BaMo2TeO9 (#4), conduction electrons / HSE06 with spin–orbit coupling (remark: The electrons are so heavy that they may hop rather than move in bands, which the calculation assumes) / Seebeck coefficient S at T = 300 K and doping concentration 1e+18 cm⁻³: -778 uV/K / Seebeck coefficient S at T = 300 K and doping concentration 1e+19 cm⁻³: -580 uV/K / Seebeck coefficient S at T = 300 K and doping concentration 1e+20 cm⁻³: -383 uV/K / Seebeck coefficient S at T = 300 K and doping concentration 1e+21 cm⁻³: -190 uV/K